According to PBE+D3(BJ), W2Se3Te (space group P3m1) (P3m1 order with 20% unlike pairs) has a relative energy taking the P-3m1 atomic ordering with 20% unlike-species pairs as zero of -1.071 meV per atom.
At the PET-OMat-S (machine-learned potential) level, W$_2$SSe$_3$ (space group #164) (P-3m1 order with 5% unlike pairs) (remark: doubtful: it includes the strain energy of another functional's geometry) shows a relative energy taking the P-3m1 atomic ordering with 20% unlike-species pairs as zero of 0.704 meV per atom.